Calculated properties

Q: What does DFT-PBEsol give for the point defect I_Br in rock-salt silver(I) bromide [Fm-3m] (1 out of 16)?
A: The substitution energy E_sub is 0.16 eV.

Task: estimate the DFT-HSE06 result for the (010) surface of Y5CS5 [C2/m] (8.1 Å film).
Answer: computed energy band gap 0.00 eV

Task: estimate the DFT-PBEsol result for the point defect Nb_Cr in CrPt6In [P4/mmm] (1 out of 4).
Answer: density of states N(E) averaged over approximately EF ± 0.4 eV 0.807 states/eV per atom, spin polarisation in the vicinity of the Fermi level 38.62 %, total spin moment per cell 7.579 Bohr magnetons and maximum spin magnetic moment on a single atom 2.611 Bohr magnetons

Task: estimate the DFT-PBEsol result for Cs2AgBiI5Br [I4mm].
Answer: mean atomic volume 41.2 Å³ per atom

Task: estimate the DFT-HSE06 result for LaLu2AlO6 [Pmn21].
Answer: computed direct band gap 5.216 eV

Task: estimate the DFT-r2SCAN result for the (110) surface of AuAl [I4/mcm] (12.3 Å film) (remark: doubtful).
Answer: density of states N(E) averaged over approximately EF ± 0.2 eV 0.305 states/eV per atom

Q: What does DFT-r2SCAN give for BaRh2B2 [I4/mmm]?
A: The computed energy band gap is 0.00 eV.

Task: estimate the AM05 result for Zn3CdGe2Pb2As8 [C2] (remark: doubtful: it includes the strain energy of another functional's geometry).
Answer: E_form -0.04 eV atom⁻¹

Q: What does DFT-PBEsol give for Ti4PdZn [P4/mmm]?
A: The C33 is 147.2 GPa, the C44 is 98.97 GPa, the ν (Hill average) is 0.315, the polycrystalline P-wave velocity is 5.761 km s⁻¹, the polycrystalline transverse sound velocity is 2.993 km s⁻¹ and the Debye temperature derived from elastic moduli is 399.2 K.

Q: What does mBEEF give for Nb3W4 [R-3m]?
A: The density of states N(E) averaged over approximately EF ± 0.2 eV is 0.525 states/eV per atom.

Task: estimate the DFT-PBEsol result for a (110)-cut slab of GdHg (ca. 13 Å thick, outermost gadolinium exchanged for lutetium).
Answer: magnetic moment 2.23 μB per atom

Task: estimate the DFT-HSE06 result for the TiMo3(110) surface [Fm-3m] (11.0 Å thick) (remark: doubtful).
Answer: density of states N(E) averaged over approximately EF ± 0.2 eV 0.688 states/eV per atom

Task: estimate the DFT-PBEsol result for the neutral point defect V_Os (6-fold site) in Sc4Os7Ge6 [Im-3m] (vs. pure elements, 34 atoms/cell).
Answer: ΔEf 2.05 eV

Q: What does vdW-DF give for an ultrathin sheet of TiMnSe4 [C2/m] (1 monolayer)?
A: The density of states N(E) averaged over approximately EF ± 0.2 eV is 0.368 states/eV per atom, the spin polarisation in the vicinity of the Fermi level is 7.99 % and the maximum spin magnetic moment on a single atom is 2.906 Bohr magnetons.

Task: estimate the N12 result for the (10-11) surface of Ta6Zn7 [R-3m] (12.8 Å film).
Answer: WF 3.76 eV

Task: estimate the PET-MAD-S 1.6 (machine-learned potential) result for WTiSiGe3 [C2].
Answer: mean atomic volume 14.9 Å³ per atom

Task: estimate the DFT-r2SCAN result for the neutral point defect V_Al in In2Al2NAs3 [Amm2] (vs. pure elements, 32 atoms/cell).
Answer: ΔEf 3.64 eV

Task: estimate the vdW-DF3-opt2 result for the Cu8Al3(100) surface [C2/m] (4.0 Å thick) (remark: doubtful: it includes the strain energy of another functional's geometry).
Answer: γ_surf 1.89 J/m2

Task: estimate the r²SCAN+rVV10 result for the point defect Mo_Mg in ilmenite-type magnesium metagermanate [R-3] (1 out of 8).
Answer: substitution energy E_sub 6.23 eV

Q: What does DFT-r2SCAN give for Ti12Al4C7P [P-6m2] (large pair separation)?
A: The shortest P–P distance is 6.699 Å.

Task: estimate the v2-sregTM result for Ba3CaSn2Sb4 [C2].
Answer: density of states N(E) averaged over approximately EF ± 0.4 eV 0.417 states/eV per atom

Q: What does rVV10 give for ZrMo3S8 [P-6m2]?
A: The density of states N(E) averaged over approximately EF ± 0.4 eV is 0.153 states/eV per atom.

Q: What does DFT-PBEsol give for the point defect Re_Mg (site 1 of 2) in Mg2SiO4 (magnesium orthosilicate) [P-3m1] (1 out of 8)?
A: The total spin moment per cell is 0.999 Bohr magnetons and the maximum spin magnetic moment on a single atom is 0.893 Bohr magnetons.

Task: estimate the PET-OMat-S (machine-learned potential) result for the point defect Zn_Ag in AgCu6 [R-3] (1 out of 4).
Answer: substitution energy E_sub -0.61 eV